DFT results

With LAK ΔSCF on r2SCAN geometries, we obtain for a Si atom (bonded to 4 O at 1.61 to 1.62 Å; 4.3 Å into the amorphous SiO2 from the electrode's outer plane) in a stack of Pt(111)/a-SiO₂/Pt(111) (remark: atoms' shifts narrowly missed their lab check; one small model of the interface; the stack has a lower, rebuilt form; the shift's zero is unsure by a few tenths of an eV; the frozen core made Si's shifts 12% too large in test molecules) a Si 2p CLS vs. mean BE in a-SiO₂ at 3–5.5 Å from the metal of 0.35 eV.